Compound; Case; Theory; Remark; Result
a-Ga-Zn-O (cation ratio Ga:Zn = 1:1); "Ga atom (bonded to 5 O; to 4 O without the defect; 3.88 Å from the defect) at interstitial H (charge -1; as H on metal; nearest metals Ga at 1.5 Å, Zn at 2.1 Å, Ga at 2.7 Å, Zn at 2.9 Å and Ga at 3.1 Å)"; LAK on r2SCAN geometries; "such values missed their lab check; a learned potential made the glass; usually not the lowest form at this charge; includes a lasting rearrangement of the glass"; nuclear quadrupole coupling constant C_Q of ⁷¹Ga -11.7 MHz
a-In-Ga-O (cation ratio In:Ga = 1:1); "Ga atom (bonded to 5 O; to 4 O without the defect; 3.93 Å from the defect) at an O vacancy holding one H (charge -1; as H on metal; the missing O was bonded to 1 In and 2 Ga; nearest metals Ga at 2.0 Å, Ga at 2.2 Å, In at 2.3 Å, In at 2.8 Å and In at 3.5 Å)"; r2SCAN; "such values missed their lab check; a learned potential made the glass; metals trap two of the electrons, and in HSE06 such forms are almost never as stable as charge +1; includes a lasting rearrangement of the glass"; "nuclear quadrupole coupling constant C_Q of ⁷¹Ga -21.3 MHz; quadrupole asymmetry parameter η 0.59"
amorphous 1:3:2 indium-gallium-zinc oxide; "Ga atom (bonded to 4 O; to 5 O without the defect; 2.38 Å from the defect) at an O vacancy holding one H (charge -1; as H on metal; the missing O was bonded to 2 Ga and 2 Zn; nearest metals Ga at 1.8 Å, Zn at 2.2 Å, Ga at 2.4 Å, Zn at 3.3 Å and Ga at 3.6 Å)"; r2SCAN; "such values missed their lab check; a learned potential made the glass; metals trap two of the electrons, and in HSE06 such forms are almost never as stable as charge +1"; "nuclear quadrupole coupling constant C_Q of ⁷¹Ga 21.4 MHz; quadrupole asymmetry parameter η 0.06"
Ga2O3 in the amorphous phase; "Ga atom (bonded to 4 O; 3.25 Å from the defect) at interstitial H (charge +1; as a hydroxyl; nearest metals Ga at 2.4 Å, Ga at 2.7 Å, Ga at 3.1 Å, Ga at 3.3 Å and Ga at 3.3 Å)"; LAK on r2SCAN geometries; "such values missed their lab check; a learned potential made the glass"; nuclear quadrupole coupling constant C_Q of ⁷¹Ga 25.3 MHz
a-Ga-Zn-O (cation ratio Ga:Zn = 5:1); "Ga atom (bonded to 4 O; 3.89 Å from the defect) at interstitial H (charge +1; as a hydroxyl; nearest metals Ga at 2.3 Å, Zn at 2.3 Å, Ga at 2.6 Å, Ga at 2.7 Å and Ga at 2.8 Å)"; HSE06 on r2SCAN geometries; "such values missed their lab check; a learned potential made the glass; includes a lasting rearrangement of the glass"; nuclear quadrupole coupling constant C_Q of ⁷¹Ga 16.4 MHz
amorphous 3:2:1 indium-gallium-zinc oxide; "Ga atom (bonded to 4 O; 3.43 Å from the defect) at interstitial H (charge -1; as a hydroxyl; nearest metals Ga at 2.5 Å, In at 2.6 Å, Zn at 2.6 Å, Zn at 3.0 Å and In at 3.1 Å)"; r2SCAN; "such values missed their lab check; a learned potential made the glass; it may ionize in a larger cell; metals trap two of the electrons, and in HSE06 such forms are almost never as stable as charge +1; includes a lasting rearrangement of the glass"; "nuclear quadrupole coupling constant C_Q of ⁷¹Ga -11.1 MHz; quadrupole asymmetry parameter η 0.41"
amorphous Ga-Zn oxide (Ga:Zn = 1:2); "Ga atom (bonded to 4 O; 3.89 Å from the defect) at interstitial H (charge -1; as H on metal; nearest metals Zn at 1.7 Å, Zn at 1.8 Å, Zn at 1.9 Å, Zn at 2.6 Å and Zn at 3.3 Å)"; HSE06 on r2SCAN geometries; "such values missed their lab check; a learned potential made the glass; usually not the lowest form at this charge; the sign means little, as η is near 1"; nuclear quadrupole coupling constant C_Q of ⁷¹Ga 12.2 MHz
amorphous 1:4:1 indium-gallium-zinc oxide; Ga atom (bonded to 5 O at 1.87 to 2.05 Å), melt-quench model no. 5, without defects; r2SCAN; "such values missed their lab check; a learned potential made the glass; the sign means little, as η is near 1"; "nuclear quadrupole coupling constant C_Q of ⁷¹Ga -5.2 MHz; quadrupole asymmetry parameter η 0.92"
a-In-Ga-O (cation ratio In:Ga = 2:1); "Ga atom (bonded to 4 O; to 5 O without the defect; 3.93 Å from the defect) at an O vacancy holding two H (charge +2; as one H on metal and a hydroxyl; the missing O was bonded to 2 In and 2 Ga; nearest metals Ga at 1.8 Å, Ga at 1.9 Å, In at 2.7 Å, In at 3.2 Å and Ga at 3.5 Å)"; r2SCAN; "such values missed their lab check; a learned potential made the glass; includes a lasting rearrangement of the glass"; "nuclear quadrupole coupling constant C_Q of ⁷¹Ga 23.7 MHz; quadrupole asymmetry parameter η 0.56"
a-InGaZnO4 cooled at a rate of 3 × 10¹² K/s; "Ga atom (bonded to 5 O; to 4 O without the defect; 2.34 Å from the defect) at interstitial H (charge +1; as a hydroxyl; nearest metals Ga at 2.3 Å, Ga at 2.6 Å, In at 2.8 Å, Zn at 2.9 Å and In at 3.0 Å)"; HSE06 on r2SCAN geometries; "such values missed their lab check; a learned potential made the glass; includes a lasting rearrangement of the glass"; nuclear quadrupole coupling constant C_Q of ⁷¹Ga -19.2 MHz
amorphous Ga-Zn oxide (Ga:Zn = 2:1); "Ga atom (bonded to 4 O; 2.33 Å from the defect) at interstitial H (charge -1; as a hydroxyl; nearest metals Ga at 2.3 Å, Zn at 2.4 Å, Ga at 2.5 Å, Ga at 2.5 Å and Zn at 2.7 Å)"; r2SCAN; "such values missed their lab check; a learned potential made the glass; metals trap two of the electrons; includes a lasting rearrangement of the glass"; "nuclear quadrupole coupling constant C_Q of ⁷¹Ga 20.0 MHz; quadrupole asymmetry parameter η 0.71"
a-In-Ga-O (cation ratio In:Ga = 1:2); "Ga atom (neighbours O at 1.86, 1.87 and 1.89 Å; H at 1.52 Å; nearest metal Ga at 3.03 Å; 1.52 Å from the defect) at an O vacancy holding one H (charge -1; as H on metal; the missing O was bonded to 3 Ga; nearest metals Ga at 2.0 Å, Ga at 2.0 Å, Ga at 2.6 Å, In at 3.2 Å and Ga at 3.3 Å)"; HSE06 on r2SCAN geometries; "such values missed their lab check; a learned potential made the glass; metals trap two of the electrons, and in HSE06 such forms are almost never as stable as charge +1"; "nuclear quadrupole coupling constant C_Q of ⁷¹Ga -28.4 MHz; quadrupole asymmetry parameter η 0.07"
a-In-Ga-O (cation ratio In:Ga = 1:5); "Ga atom (bonded to 4 O; 3.20 Å from the defect) at an O vacancy (charge +2; the missing O was bonded to 3 Ga; nearest metals Ga at 2.1 Å, Ga at 2.5 Å, Ga at 2.8 Å, Ga at 3.1 Å and Ga at 3.2 Å)"; HSE06 on r2SCAN geometries; "such values missed their lab check; a learned potential made the glass"; nuclear quadrupole coupling constant C_Q of ⁷¹Ga 21.3 MHz
amorphous 1:2:1 indium-gallium-zinc oxide; "Ga atom (with a share of the trapped electrons; neighbours O at 1.89, 1.95 and 1.96 Å; nearest metal Ga at 2.49 Å; 2.61 Å from the defect) at interstitial H (charge -1; as a hydroxyl; nearest metals Zn at 2.3 Å, Ga at 2.6 Å, In at 2.7 Å, In at 2.7 Å and In at 2.8 Å)"; r2SCAN; "such values missed their lab check; a learned potential made the glass; metals trap two of the electrons, and in HSE06 such forms are almost never as stable as charge +1; includes a lasting rearrangement of the glass"; "nuclear quadrupole coupling constant C_Q of ⁷¹Ga -26.1 MHz; quadrupole asymmetry parameter η 0.70"
amorphous 2:1:3 indium-gallium-zinc oxide; Ga atom (bonded to 4 O at 1.84 to 1.91 Å), melt-quench model no. 7, without defects; r2SCAN; "such values missed their lab check; a learned potential made the glass"; "nuclear quadrupole coupling constant C_Q of ⁷¹Ga 14.1 MHz; quadrupole asymmetry parameter η 0.39"
amorphous 2:3:1 indium-gallium-zinc oxide; "Ga atom (bonded to 5 O; 3.89 Å from the defect) at an O vacancy with one H 3.0 Å away (charge -1; as H on metal; the missing O was bonded to 2 Ga and 1 Zn; the metals nearest to the vacant site are Zn at 1.8 Å, In at 2.0 Å, In at 2.5 Å, Ga at 3.3 Å and Ga at 3.5 Å)"; LAK on r2SCAN geometries; "such values missed their lab check; a learned potential made the glass; metals trap two of the electrons, and in HSE06 such forms are almost never as stable as charge +1; includes a lasting rearrangement of the glass"; nuclear quadrupole coupling constant C_Q of ⁷¹Ga -11.7 MHz